Simulation summary

compound	symmetry	theory	calculated band gap [eV]
VNi4Si5	P3m1	HSE12s+SOC	0.0
WTiS2Se2	P-6m2	r2SCAN+rVV10	0.0